* Cu (Fm-3m), suspended (110)-oriented film, 0.76 nm in thickness,, 6 atomic layers, with 5.5 N atoms/nm² adsorbed in an ordered layer on the top face: PBEsol on rescaled r²SCAN geometries (remark: this method missed its lab check on elements' work functions) work function Φ averaged over both faces 4.64 eV
* NH adsorbed on Co(0001), 0.85 nm² cell: rev-vdW-DF2 work function for an areal density of 15.3 adsorbates per nm² 2.17 eV, mean Bader partial charge summed over each adsorbate, at 15.3 adsorbates per square nanometer -0.60 e, work function for an areal density of 16.5 adsorbates per nm² 2.03 eV, mean Bader partial charge summed over each adsorbate, at 16.5 adsorbates per square nanometer -0.58 e, work function for an areal density of 18.8 adsorbates per nm² 1.86 eV, mean Bader partial charge summed over each adsorbate, at 18.8 adsorbates per square nanometer -0.57 e